Simulation summary

Q: What does HSE06 on r2SCAN geometries give for a Zn atom (bonded to 4 O at 1.92 to 2.13 Å) in a-In-Zn-O (cation ratio In:Zn = 1:3) (defect-free quenched configuration #1) (remark: such values missed their lab check; a learned potential made the glass; the sign means little, as η is near 1)?
A: The ⁶⁷Zn quadrupolar coupling constant C_Q is 34.3 MHz.

Task: estimate the HSE06 on r2SCAN geometries result for a Zn atom (bonded to 5 O; to 4 O without the defect; 3.55 Å from the defect) at an O vacancy (charge +2; the missing O was bonded to 1 Ga and 3 Zn; nearest metals Zn at 2.2 Å, Zn at 2.4 Å, Ga at 2.4 Å, Zn at 2.6 Å and Ga at 3.1 Å) in amorphous InGaZnO_x (In/Ga/Zn molar ratio 1/1/4) (remark: such values missed their lab check; a learned potential made the glass).
Answer: ⁶⁷Zn quadrupolar coupling constant C_Q -39.5 MHz

Q: What does r2SCAN with semicore states give for a Zn atom (bonded to 4 O at 1.91 to 2.07 Å) in amorphous InGaZnO4 (defect-free, quenched sample 1) (remark: such values missed their lab check; a learned potential made the glass)?
A: The ⁶⁷Zn quadrupolar coupling constant C_Q is 15.5 MHz.

Task: estimate the HSE06 on r2SCAN geometries result for a Zn atom (bonded to 3 O; to 4 O without the defect; 1.87 Å from the defect) at an O vacancy (charge 0; the missing O was bonded to 1 In, 1 Ga and 2 Zn; nearest metals Ga at 1.7 Å, Zn at 1.7 Å, Zn at 1.9 Å, In at 2.8 Å and Ga at 3.5 Å) in amorphous InGaZnO_x (In/Ga/Zn molar ratio 1/3/6) (remark: such values missed their lab check; a learned potential made the glass).
Answer: ⁶⁷Zn quadrupolar coupling constant C_Q 25.7 MHz